We ran r2SCAN meta-GGA on W in an interstitial position in monoclinic O2Zr (P21/c, monoclinic) (remark: the spin is unsure; a lower state may be missing) and found that its unpaired electrons (charge -1) is 1 and its unpaired electrons (charge -2) is 0.0.

We ran r2SCAN meta-GGA on NTa (P-62m, hexagonal) (ε phase, shear on (01-10) toward [0001] with the other five stress components relaxed) (remark: not checked against measurements; approximate; only a few wavevectors were tested) and found that its true stress at the first instability (an elastic one) is 28.8 GPa and its engineering shear strain at the first instability is 17.7 %.

We ran PBE0-D3(BJ)//ωB97X-D3(BJ) on the gas-phase reaction MoOCl4 + SiH3OSiOSiH3 → MoO(SiCl(OSiH3)2)Cl3 (second reactant: a molecular model of a twofold Si, which is a silylene; surface modeled: silica) (remark: not checked against measurements) and found that its activation enthalpy at 298 K (from separated reactants, singlet path) is -63.8 kJ/mol.

We ran LAK on r2SCAN geometries on an In atom (bonded to 5 O; to 6 O without the defect; 2.68 Å from the defect) at an O vacancy (charge +2; the missing O was bonded to 3 In and 1 Zn; nearest metals Zn at 1.8 Å, In at 2.5 Å, In at 2.7 Å, In at 2.7 Å and Zn at 3.0 Å) in amorphous In-Zn oxide (In:Zn = 1:1) (remark: such values missed their lab check, which had only other elements; a learned potential made the glass; includes a lasting rearrangement of the glass) and found that its quadrupole coupling C_Q of ¹¹⁵In is -189 MHz.

We ran HSE06 hybrid DFT on Al on Si's site next to Ge on Si's site in 4H-SiC (P63mc) (4H polytype, charge 0, spin 1/2, on the hexagonal site of Si and the hexagonal site of Si, about C1 symmetry, nucleus: C with 2 Si at 1.84 to 1.85 Å, 1 Ge at 1.95 Å and 1 Al at 1.99 Å, 3.17 Å from the atom with the most spin) (remark: probably depends on the cell's size) and found that its principal ¹³C hyperfine value (smallest in size) is -1.55 MHz, its principal ¹³C hyperfine value (middle in size) is -1.64 MHz, its principal ¹³C hyperfine value (largest in size) is 48.5 MHz and its core-polarization part of the isotropic ¹³C hyperfine coupling is -19.3 MHz.

When a Ga atom (bonded to 5 O; to 6 O without the defect; 3.30 Å from the defect) at an O vacancy (charge 0; the missing O was bonded to 3 Ga; nearest metals Ga at 1.4 Å, Ga at 1.6 Å, Ga at 2.6 Å, Ga at 3.3 Å and Ga at 3.3 Å) in non-crystalline Ga-Zn oxide of metal composition Ga:Zn = 5:1 is calculated with r2SCAN meta-GGA (remark: such values missed their lab check; a learned potential made the glass; includes a lasting rearrangement of the glass; the sign means little, as η is near 1), the quadrupole coupling C_Q of ⁷¹Ga is 21.5 MHz and the field-gradient asymmetry η is 0.95.

We ran r2SCAN+rVV10 on a Si atom (in a molecule with no bond to the surface; bonded to N and 3 C) of intact adsorbed SiMe3(NEt2) on hydroxylated α-Al2O3(0001), with 15.3 bridging OH per nm² (coverage 0.73 per nm²) and found that its bond length Si-N is 1.76 Å, its shortest bond length Si-C is 1.87 Å, its longest bond length Si-C is 1.88 Å and its height above the adsorbate-free surface's top heavy atom is 3.7 Å.

We ran r2SCAN+rVV10 with HSE06 band edges on B in an interstitial position in rhombohedral Bi2Se3 (remark: a lower state may be missing; this method missed its lab check) and found that its highest stable charge is 3 e and its lowest stable charge is 0.00 e.

We ran HSE06 hybrid DFT on an Y-for-Zr substitution in HfO4Zr (Pc, monoclinic) (polar orthorhombic phase, Hf and Zr in alternate (001) planes, charge 0, spin 1/2, about C1 symmetry, nucleus: Zr with 7 O at 1.98 to 2.27 Å, 3.12 Å from the atom with the most spin) (remark: a lower, rearranged state exists; the isotropic part is numerically unsure by about 3 MHz; the isotropic part lacks core polarization) and found that its isotropic ⁹¹Zr hyperfine coupling a is 3.05 MHz.

We ran transition-state theory on RPBE with r2SCAN+rVV10's prefactor on a single Ga adatom on bare NiSi(010), in the setting Pnma, whose b is the shortest axis (remark: the same calculation in r2SCAN+rVV10 missed its lab check on barriers; probably depends on the cell's size; the thin slab distorts; the surface is metastable, as it has a lower form) and found that its rate per path of hopping in the second easiest direction (25 °C) is 0.099 s⁻¹, its rate per path of hopping in the second easiest direction (100 °C) is 58 s⁻¹, its rate per path of hopping in the second easiest direction (250 °C) is 84000 s⁻¹ and its rate per path of hopping in the second easiest direction (400 °C) is 4.8e+06 s⁻¹.

When a S-for-O substitution in rhombohedral BaO3Ti (Δμ_i = 0 for all elements, relative to the elemental phases) is calculated with HSE06 hybrid DFT (remark: not checked against measurements), the formation energy with Fermi level in mid gap is 4.01 eV, the most stable charge with Fermi level in mid gap is 0.00 e, the formation energy with Fermi level at valence band top (charge +4) is -2.17 eV, the formation energy with Fermi level at valence band top (charge +2) is 0.81 eV and the formation energy with Fermi level at valence band top (charge 0) is 4.01 eV.

We ran DLPNO-CCSD(T)/CBS//B3LYP-D4 plus ωB97M-V/SMD solvation on the aqueous cleavage of the Ga-As bond of Ga(OH)2(H2O)-AsH2 (a cluster model of GaAs) by HF (1 further explicit water, etchant at 1 mol/L, a path on which the metal first binds the new group) (remark: this method missed its lab check; in ωB97M-V/SMD it lies below a neighboring minimum, so is no barrier from that side; includes the metal's uptake of water; the metal may hold too few waters) and found that its Gibbs energy of the third transition state relative to the separated reactants (Ga-As breaks, 25 °C) is 2.2 kJ/mol.

When Ta-substituted β-Ga2O3 (C2/m, Ta on Ga sites, Ta/(Ta+Ga) = 4.17 at.%, 1.6×10²¹ cm⁻³) (neutral charge state, periodic dopant images, 6 O nearest neighbours, cell held at the pristine r2SCAN lattice, point symmetry m (Cs)) is calculated with r2SCAN meta-GGA (remark: not checked against measurements), the mean linear lattice strain if the cell were freed is 0.684 %, the lattice strain along a if the cell were freed is 0.529 %, the lattice strain along b if the cell were freed is 0.965 %, the lattice strain normal to a and b if the cell were freed is 0.556 %, the linear lattice strain per dopant density is 4.31 Å³ and the calculated change in the band gap from the dopants' lattice strain alone is -0.162 eV.

When a freestanding [10-10]-oriented nanowire, 0.97 nm in diameter, of Si2Ta (P6222, hexagonal) (modeled as a periodic Ta14Si28 cell of 42 atoms) is calculated with PBEsol on rescaled r2SCAN geometries (remark: partly reconstructed from the ideal cut), the density of states at the Fermi level is 0.480 states/(eV atom).

We ran rev-vdW-DF2 on an ordered monolayer of the amine C4H11N (R-NH2 → RNH2*, R = butyl) on pristine (111) facet of Rh (1-molecule cell, 5.36 molecules/nm²) (remark: not checked against measurements) and found that its reaction energy per molecule (from the uncoated surface and the gas, negative if favourable) is -1.21 eV, its reaction energy per area (from the uncoated surface and the gas, negative if favourable) is -6.5 eV/nm² and its work function of the uncoated surface is 5.46 eV.

When the complex formed by a Ba-for-Hf substitution and Li in an interstitial position in monoclinic HfO2 (charge 0, spin 1/2, about C1 symmetry, nucleus: Hf with 7 O at 1.96 to 2.30 Å, 2.3 Å from the atom with the most spin) is calculated with DD-PBE0 on HSE06 geometries (remark: this charge is never the stable one), the net spin on the atom (in its Voronoi cell) is -0.012 electrons.

We ran optB88-vdW//rev-vdW-DF2 on the reaction BH3* + F* → BH2* + HF* on Ir(211) precovered with 12.8 F per nm² (1.09 nm² cell) (remark: the same calculation in rev-vdW-DF2 missed its lab check on clean surfaces' barriers; the layer rearranges into a higher form than its reference, and a lower one may exist; it binds differently on the clean surface; the clean surface's value is doubtful) and found that its energy of the transition state less that on the clean surface, both relative to the gas is 1.86 eV.

We ran r2SCAN molecular dynamics on one impact of a neutral 25 eV Ar atom on single-silanol α-cristobalite SiO2(101) (4.9 nm⁻²) dosed with 2.5 nm⁻² HCl (incident along the normal, on a line that passes 1.64 Å from O 0.3 Å below the top and 1.97 Å from H at the top, slab at 0 K, depths below the host's highest atom, negative above it) (remark: one trajectory, not a mean) and found that its depth of the projectile (at 1.2 fs) is -3.95 Å, its depth of the projectile (at 7.1 fs) is -3.30 Å, its depth of the projectile (at 13 fs) is -2.65 Å, its depth of the projectile (at 18.9 fs) is -2.00 Å, its depth of the projectile (at 24.9 fs) is -1.35 Å and its depth of the projectile (at 30.8 fs) is -0.71 Å.

When V_N near the Si3N4/Al0.25Ga0.75N interface on the polar faces of Al0.25Ga0.75N (5.5 Å into the amorphous Si3N4 from interface 1, the metal face, (0001), of Al0.25Ga0.75N against Si3N4, at a site bonded to 3 Si, Fermi level at the VBM of Al0.25Ga0.75N, against N2 molecules) is calculated with r2SCAN meta-GGA (remark: one site in one model; the defect moves or rebonds away from this site; not checked against measurements), the formation energy (charge +1) is 0.24 eV, the formation energy (charge 0) is 2.79 eV and the formation energy (charge -1) is 4.21 eV.

We ran ωB97X-D3(BJ) on the gas-phase ligand-exchange reaction RuF5 + GeH4 → RuHF4 + GeH3F and found that its activation entropy at 298 K and 1 bar (from separated reactants, quartet path) is -139.3 J/(mol K) and its zero-point contribution to the activation enthalpy (from separated reactants, quartet path) is 7.2 kJ/mol.

When the complex formed by antisite Ga on the As sublattice and antisite Ga on the As sublattice in zinc blende AsGa (charge -2, atom: As with 4 Ga at 2.40 to 2.46 Å, 3.9 Å from the defect) is calculated with PBEsol ΔSCF on r2SCAN geometries (remark: such values missed their lab check; one k-point can split like atoms by about 0.3 eV), the core-level As 3d binding-energy shift (relative to the perfect crystal) is -0.66 eV.

We ran ωB97X-D3(BJ) on the gas-phase reaction between Rh(hfac)(CO)2 and AlCl3 that forms RhCl(CO)2 and Al(hfac)Cl2 (hfac: hexafluoroacetylacetonate) and found that its reaction entropy at 298 K and 1 bar is 21.1 J/(mol K) and its zero-point contribution to the reaction enthalpy is -0.2 kJ/mol.

We ran HSE06 on r2SCAN geometries on a Ga atom (bonded to 4 O; 3.98 Å from the defect) at an O vacancy (charge +2; the missing O was bonded to 2 Ga and 2 Zn; nearest metals Ga at 2.1 Å, Ga at 2.3 Å, Zn at 2.4 Å, Zn at 2.7 Å and Ga at 3.6 Å) in non-crystalline Ga-Zn oxide of metal composition Ga:Zn = 2:1 (remark: such values missed their lab check; a learned potential made the glass; the sign means little, as η is near 1) and found that its quadrupole coupling C_Q of ⁷¹Ga is 18.3 MHz.

We ran harmonic transition-state theory on rev-vdW-DF2 on the reaction Ru(cyclo[C(CH(CH3)2)CHCHC(CH2)CHCH])(chd)* → Ru(chd)* + cyclo[C(CH(CH3)2)CHCHC(CH2)CHCH]* on Ru(0001) (chd: 1,3-cyclohexadiene) (remark: this method missed its lab check on barriers; an adsorbate's ring lies on the surface, and has nearly left its metal) and found that its log10 of the forward rate constant in s⁻¹ (200 °C) is 4.6, its log10 of the forward rate constant in s⁻¹ (300 °C) is 6.0 and its log10 of the forward rate constant in s⁻¹ (400 °C) is 7.0.

When the reaction NiO(tmeda)* → NiO* + tmeda* on Ni(111) (tmeda: tetramethylethylenediamine) is calculated with harmonic transition-state theory on r2SCAN+rVV10//rev-vdW-DF2 (remark: the same calculation in rev-vdW-DF2 missed its lab check on barriers; the saddle has no imaginary mode on a rigid slab; DFT didn't follow the whole path), the log10 of the forward rate constant in s⁻¹ (200 °C) is -2.5, the log10 of the forward rate constant in s⁻¹ (300 °C) is 0.3, the log10 of the forward rate constant in s⁻¹ (400 °C) is 2.3 and the log10 of the backward rate constant in s⁻¹ (300 °C, per site at unit coverages) is 9.2.

When an ordered monolayer of the phosphonic acid C18H39O3P (R-PO(OH)2 → RPO3* + H2, R = octadecyl) on pristine (111) facet of Al (1-molecule cell, 4.84 molecules/nm²) is calculated with rev-vdW-DF2 (remark: this kind of calculation missed its lab check; the molecules pull a cation off the surface, and may etch it), the monolayer thickness (from the uncoated surface's top atom to the molecules', not counting H) is 23.2 Å.

When Mn on B's site in cubic BAs (F-43m) (in its lowest form at each charge) is calculated with HSE06 hybrid DFT (remark: not checked against measurements), the relaxation volume (charge +1, Fermi level at the valence band top) is 16.5 Å³, the relaxation volume (charge +1, Fermi level at the conduction band bottom) is 15.5 Å³, the slope of the formation energy with tensile biaxial strain in the (001) plane (charge +1, Fermi level at the valence band top, minimum over orientations) is -274 meV/%, the slope of the formation energy with tensile biaxial strain in the (001) plane (charge +1, Fermi level at the valence band top, maximum over orientations) is -206 meV/%, the slope of the formation energy with tensile strain under uniaxial stress along [110] (charge +1, Fermi level at the valence band top, minimum over orientations) is -188 meV/% and the slope of the formation energy with tensile strain under uniaxial stress along [110] (charge +1, Fermi level at the valence band top, maximum over orientations) is -81 meV/%.

We ran harmonic transition-state theory on r2SCAN+rVV10//rev-vdW-DF2 on SiCl4(a) → SiCl3(a) + Cl(a) on Si-terminated t-WSi2(112) predosed to a coverage of 12.1 O atoms/nm² (1.24 nm² of surface per periodic cell) (remark: the same calculation in rev-vdW-DF2 missed its lab check on clean surfaces' barriers; the surface itself rearranges; the barrier may be too high, as the path starts above the reactants' lowest state; the layer rearranges into a higher form than its reference, and a lower one may exist; may include a further rebuilding of the surface; the barrier may be too low, as DFT didn't follow the whole path; may be too fast, as any rise to the separated fragments isn't counted) and found that its log10 of the forward rate constant in s⁻¹ (200 °C) is -9.5, its log10 of the forward rate constant in s⁻¹ (300 °C) is -5.6 and its log10 of the forward rate constant in s⁻¹ (400 °C) is -2.8.

We ran r2SCAN-D4/SMD//B3LYP-D4 on the aqueous SiH(SiH3)2-H + HF2⁻ reaction (Si-H cleavage, Si cluster model) (associative path, 1 extra explicit water, 1 M etchant) (remark: this method missed its lab check; the change with temperature is unreliable; rough, as its top isn't a saddle; with so few waters the barrier may be far off) and found that its log10 of the Eyring rate per bond in s⁻¹ (80 °C, 1 mol/L of etchant) is 1.0.

When INT2 on the aqueous-phase pathway for Si–N bond breaking by HF in the SiF3-NHSiH3 cluster model of silicon nitride (2 further explicit waters, etchant at 1 mol/L, associative path; at this point: adduct) is calculated with B3LYP-D4/C-PCM, the Si-N distance (bond to the leaving group) is 1.923 Å.

When a slab model of the monoclinic ZrO2 (-111) surface (P21/c, free-standing, 6 cation layers) (bare slab, 2 Ga_Zr + 1 V_O per 44 Å² cell, Ga in the 2nd cation layer) is calculated with r2SCAN+rVV10 (remark: not checked against measurements), the solution energy (taking up β-Ga2O3 and giving off monoclinic ZrO2) is 1.028 eV per Ga and the change on doping in the vacuum-level step (face near the dopants minus far face) is 0.11 eV.

When cubic In2O3 (space group Ia-3) in which Mn replaces 3.12% of the In atoms (9.5×10²⁰ cm⁻³) (neutral dopant in a periodic supercell, site coordinated by 6 O, undoped r2SCAN lattice parameters, site symmetry 2, without SOC) is calculated with r2SCAN meta-GGA (remark: not checked against measurements; another form is close in energy, and other methods may prefer it), the dopant scattering potential for electrons (rms matrix element times cell volume, between states 0.62 Å⁻¹ apart and 1.21 eV from the band edge) is 43 eV Å³.